## FeCoNi2 (Pmm2, No. 25), (110) surface plane, 6.1 Å thick layer
r²SCAN results
net magnetization: 1.56 μ_B/atom